First-principles data

SrNi2P2 in P4/nmm, tetragonal / r²SCAN / formation energy from the elements -0.8 eV atom⁻¹
Pt5AuSi in P4/mmm, tetragonal / r²SCAN / real dielectric function ε_1(633 nm) -10 / ε_2 at 633 nm 20
K2ScPaTe4 in P2/m, monoclinic / r²SCAN+rVV10 / number of electrons in occupied 3p states per K atom 6.0 / occupied K 3p band center relative to the Fermi level -15.32 eV / number of electrons in occupied 3d states per Sc atom 1.7 / occupied Sc 3d band center relative to the Fermi level -2.91 eV / number of electrons in occupied 6d states per Pa atom 2.6 / number of electrons in occupied 5f states per Pa atom 1.9
Sc3CuAu2Zn3 in P-62m, hexagonal / r²SCAN / Sc 3d partial density of states at the Fermi level per eV per Sc atom 0.98 / Cu 3d partial density of states at the Fermi level per eV per Cu atom 0.077 / Au 5d partial density of states at the Fermi level per eV per Au atom 0.060 / Zn 3d partial density of states at the Fermi level per eV per Zn atom 0.008
Y2Co3Si in R-3m, rhombohedral / r²SCAN / ratio of absorption cross-section to particle volume for a small sphere suspended in water at wavelengths of 400 to 700 nm 16 μm²/μm³ / ratio of absorption cross-section to particle volume for a small sphere suspended in water at wavelengths of 700 to 1350 nm 4.5 μm²/μm³
Tl5Al3Se8 in P-42m, tetragonal / r²SCAN+rVV10 / formation energy from the elements -0.7 eV atom⁻¹
LiMg2AtO6 in R3, rhombohedral / r²SCAN / hole effective mass m_h* in the (001) plane 6.2 m_e / m_h* (∥ c) 10 m_e
Sc6Au5Sn in Immm, orthorhombic / r²SCAN / interband imaginary permittivity ε″ at 3 eV 10 / interband imaginary permittivity ε″ at 5 eV 8.9
Sr2Ag4Zn3Al in P-4m2 / r²SCAN / nearest-neighbour bond length d(Ag–Zn) 2.61 Å / nearest-neighbour bond length d(Ag–Al) 2.65 Å / nearest-neighbour bond length d(Sr–Zn) 3.43 Å
Bi3MnS6 in P21/m / r²SCAN / pressure derivative of the band gap 12.1 meV/GPa / calculated band gap volume deformation potential -0.36 eV / calculated V(∂E_g^dir/∂V) -0.41 eV / logarithmic volume derivative of the magnetic moment 0.14 / bulk modulus −V(∂P/∂V) 29.5 GPa
SrAgAu4 in F-43m, cubic / r²SCAN / reflectivity at 450 nm 58 % / reflectivity at 550 nm 53 % / reflectivity at 633 nm 66 % / reflectivity at 650 nm 68 %
BaRh2Si2 in I4/mmm, tetragonal / r²SCAN / mean Bader atomic volume of barium 26.1 Å^3 / mean Bader atomic volume of rhodium 20.6 Å^3 / mean Bader atomic volume of silicon 17.9 Å^3
AgGaP2Se6 in P-31c, trigonal / r²SCAN+rVV10 shifted to the HSE06 gap / refractive index perpendicular to the c axis at 589 nm 3.65 / refractive index along the c axis at 589 nm 2.81
Tl2Sc2HfTe6 in C2/m, monoclinic / r²SCAN+rVV10 / V_zz(Tl) -5.41 ×10²¹ V/m² / EFG asymmetry parameter η at the Tl site 0.06 / V_zz(Sc) -0.82 ×10²¹ V/m² / EFG asymmetry parameter η at the Sc site 0.19 / Sc quadrupolar coupling magnitude 4.38 MHz / highest pure quadrupole resonance frequency of scandium 0.935 MHz
Ca3Au4Ga7 in C2/m, monoclinic / r²SCAN / reflectivity at 450 nm 65 % / reflectivity at 550 nm 70 % / reflectivity at 633 nm 71 % / reflectivity at 650 nm 71 %
SmAgAs2 in Pnma, orthorhombic / r²SCAN / DOS at the Fermi level 0.11 per eV per atom